DFT results

compound; case; functional; remark; C_Q (e²qQ/h) of ¹¹⁵In [MHz]; quadrupole asymmetry parameter η
amorphous InGaZnO4 (cooled at 270 K/ps); "In atom (bonded to 6 O; 3.59 Å from the defect) at an O vacancy (charge +2; the missing O was bonded to 1 In, 1 Ga and 2 Zn; nearest metals Zn at 1.6 Å, In at 2.3 Å, Zn at 2.3 Å, Ga at 2.7 Å and In at 3.4 Å)"; r2SCAN meta-GGA; "such values missed their lab check, which had only other elements; a learned potential made the glass"; 165; 0.82